Q: What does r2SCAN+rVV10//rev-vdW-DF2 give for the reaction Rh(EtCp)(cod)* → Rh(cyclo[C(CHCH3)CHCHCHCH])(cod)* + H* on Rh(111) precovered with 7.6 O per nm² (1.57 nm² cell, cod: 1,5-cyclooctadiene) (remark: the same calculation in rev-vdW-DF2 missed its lab check on clean surfaces' barriers; the layer has a lower arrangement that the search missed; the layer rearranges into a higher form than its reference, and a lower one may exist; the search may have missed a lower arrangement of the layer; the slab's lower magnetic state isn't used; it binds differently on the clean surface)?
A: The transition-state energy relative to that on the clean surface, both referenced to the gas phase is 0.56 eV.